DFT results

r²SCAN+rVV10//rev-vdW-DF2 predicts that the decomposition of adsorbed cyclo[CH2CH2CHCHCH] to adsorbed cyclopentadiene and adsorbed H on Ir(111) (remark: the same calculation in rev-vdW-DF2 missed its lab check) has a barrier height from the adsorbed reactant to the transition state of 0.22 eV.

optB88-vdW//rev-vdW-DF2 gives the reaction cyclo[CH(Si)CHCHCHCH]* → (Cp)* + Si* on Si-terminated hexagonal MoSi2(10-11) (remark: the same calculation in rev-vdW-DF2 missed its lab check) a barrier height from the adsorbed reactant to the transition state of 1.20 eV.

r²SCAN+rVV10//rev-vdW-DF2 gives the elementary step MoO2(NH2)Br2* → MoO2Br2* + NH2* on the Mo/N termination of β-Mo2N(001) (remark: the same calculation in rev-vdW-DF2 missed its lab check; further bonds break past the saddle) a barrier height from the adsorbed reactant to the transition state of 0.60 eV.

r²SCAN+rVV10//rev-vdW-DF2 predicts that the dissociation of adsorbed NH3 into adsorbed NH2 and H on NH-precovered Mo(110) (7.1 NH per nm²) (periodic surface cell of 1.12 square nanometres) (remark: the same calculation in rev-vdW-DF2 missed its lab check on clean surfaces' barriers; the layer rearranges into a lower form than its reference; the layer has a lower arrangement that the search missed; counts from the reactant's rearranged layer; the search may have missed a lower arrangement of the layer) has a barrier height from the adsorbed reactant to the transition state of 0.65 eV.

r²SCAN+rVV10//rev-vdW-DF2 predicts that the reaction Ni(dmap)* → Ni(CH3N(CH3)CH2C(CH3)O)* + H* on Si-terminated NiSi2(111) (dmap: 1-dimethylamino-2-propoxide) (remark: the same calculation in rev-vdW-DF2 missed its lab check; the barrier may be too low, as DFT didn't follow the whole path) has a barrier height from the adsorbed reactant to the transition state of 1.57 eV.

r²SCAN+rVV10//rev-vdW-DF2 predicts that SiH2OH* → SiHOH* + H* on the Si-terminated Mo5Si3(110) surface (remark: the same calculation in rev-vdW-DF2 missed its lab check) has a barrier height from the adsorbed reactant to the transition state of 0.58 eV.

optB88-vdW//rev-vdW-DF2 gives the reaction CH3F* → CH3* + F* on Ru/Si-terminated CsCl-type RuSi(110) (remark: the same calculation in rev-vdW-DF2 missed its lab check) a barrier height from the adsorbed reactant to the transition state of 0.93 eV and a transition-state energy referenced to the vapour-phase reactant of 0.67 eV.

rev-vdW-DF2 predicts that the transfer of one hydrogen atom from CH3CH2OH* to the surface, leaving CH3CH2O*, on Ru(0001) initially covered with 1.9 EtCp groups/nm² (periodic surface cell of 1.59 square nanometres) (remark: this method missed its lab check on clean surfaces' barriers) has a barrier height from the adsorbed reactant to the transition state of 0.60 eV and a reverse activation barrier from the separately adsorbed products of 1.36 eV.

r²SCAN+rVV10//rev-vdW-DF2 predicts that *Al(C2H5) → *Al + *C2H5 on RhAl(110), Al/Rh-terminated (remark: the same calculation in rev-vdW-DF2 missed its lab check) has a barrier height from the adsorbed reactant to the transition state of 1.44 eV.

optB88-vdW//rev-vdW-DF2 predicts that the ring-opening step cyclo[CCHCHCHCH]* -> CHCHCHCHC* on the Ni(111) surface (remark: the same calculation in rev-vdW-DF2 missed its lab check) has a barrier height from the adsorbed reactant to the transition state of 0.65 eV.

RPBE//rev-vdW-DF2 gives C2H5* → C2H4* + H* on Rh(211) a barrier height from the adsorbed reactant to the transition state of 0.26 eV.

RPBE//rev-vdW-DF2 predicts that the reaction Ta(N(CH3)2)5* → Ta(N(CH3)2)4* + N(CH3)2* on Si-terminated TaSi2(10-12) (remark: the reactant is unbound in this method, so this means little) has a barrier height from the adsorbed reactant to the transition state of 1.08 eV.

r²SCAN+rVV10//rev-vdW-DF2 gives I transfer from Al(Me-amd)I* to the Al/Co-terminated CoAl(110) surface to give Al(Me-amd)* and I* (Me-amd: N,N'-dimethylacetamidinate) (remark: the same calculation in rev-vdW-DF2 missed its lab check; a bond is so stretched that an adsorbate may be little more than its pieces; the slab's lower magnetic state isn't used) a barrier height from the adsorbed reactant to the transition state of 0.18 eV.

optB88-vdW//rev-vdW-DF2 predicts that Al(CH2CHCH2)(CH3)(a) → Al(CH2CHCH2)(a) + CH3(a), IrAl(110), Al/Ir termination (remark: the same calculation in rev-vdW-DF2 missed its lab check; the saddle has no imaginary mode on a rigid slab) has a barrier height from the adsorbed reactant to the transition state of 0.93 eV.

optB88-vdW//rev-vdW-DF2 gives the reaction CoCl* → Co* + Cl* on Co/Si-terminated CoSi(100) precovered with 15.4 Si per nm² (periodic surface cell of 1.17 square nanometres) (remark: the same calculation in rev-vdW-DF2 missed its lab check on clean surfaces' barriers; the surface itself rearranges; the layer rearranges into a higher form than its reference, and a lower one may exist; the top lies below the separated reactants or products) a barrier height from the adsorbed reactant to the transition state of -0.06 eV, a reverse activation barrier from the separately adsorbed products of 1.22 eV and a TS energy shift, covered minus clean surface, gas-referenced of -1.27 eV.

r²SCAN+rVV10//rev-vdW-DF2 gives CF2* → CF* + F* on Cu(111) (remark: the same calculation in rev-vdW-DF2 missed its lab check) a barrier height from the adsorbed reactant to the transition state of 0.64 eV.

r²SCAN+rVV10//rev-vdW-DF2 gives the reaction Cu(acac)2* → Cu(CH3C(O)CHC(CH2)O)(acac)* + H* on Al-terminated θ-CuAl2(001) (acac: acetylacetonate) (remark: the same calculation in rev-vdW-DF2 missed its lab check; a bond is so stretched that an adsorbate may be little more than its pieces; it probably has a faster way to split) a barrier height from the adsorbed reactant to the transition state of 1.14 eV.

rev-vdW-DF2 gives SiF2N(CH3)2(a) → N(CH3)2(a) + SiF2(a), NiSi(111), Ni/Si termination (remark: this method missed its lab check) a barrier height from the adsorbed reactant to the transition state of 0.85 eV.

optB88-vdW//rev-vdW-DF2 gives the conversion of cyclo[CH(SiCl2)CHCHCHCH]* to cyclo[CH(SiCl)CHCHCHCH]* + Cl* over RhSi(011) (MnP prototype, Si-terminated, axes b < a < c) (remark: the same calculation in rev-vdW-DF2 missed its lab check) a barrier height from the adsorbed reactant to the transition state of 0.42 eV.

r²SCAN+rVV10//rev-vdW-DF2 predicts that the reaction C2H6* → 2 CH3* on Al-terminated Al3Ta(110) (remark: the same calculation in rev-vdW-DF2 missed its lab check) has a barrier height from the adsorbed reactant to the transition state of 2.72 eV and a transition-state energy referenced to the vapour-phase reactant of 2.51 eV.

RPBE//rev-vdW-DF2 predicts that Al(CH3CH(CH2)CH3)2(Me-amd)* → Al(CH3CH(CH2)CH3)2* + Me-amd* on the Al/Ni-terminated NiAl(110) surface (Me-amd: N,N'-dimethylacetamidinate) (remark: the reactant is unbound in this method, so this means little) has a barrier height from the adsorbed reactant to the transition state of 0.24 eV.

RPBE//rev-vdW-DF2 predicts that SiH3OH* dissociation to SiH3* + OH* on Si-terminated WSi2(112) (tetragonal phase) has a barrier height from the adsorbed reactant to the transition state of 0.43 eV and a transition-state energy referenced to the vapour-phase reactant of 0.43 eV.

optB88-vdW//rev-vdW-DF2 predicts that loss of hydrogen to the surface, cyclo[CH2CH2CH2CHCH]* → cyclo[CH2CH2CHCHCH]* + H*, on Ni-terminated δ-Ni2Si(100) (axes b < a < c) (remark: the same calculation in rev-vdW-DF2 missed its lab check) has a barrier height from the adsorbed reactant to the transition state of 0.99 eV and a transition-state energy referenced to the vapour-phase reactant of -0.57 eV.

r²SCAN+rVV10//rev-vdW-DF2 predicts that the reaction CHCHC(CHC)CHC* → CCHC(CHC)CHC* + H* on Co(0001) (remark: the same calculation in rev-vdW-DF2 missed its lab check; its magnetic state may differ from rev-vdW-DF2's) has a barrier height from the adsorbed reactant to the transition state of 0.75 eV.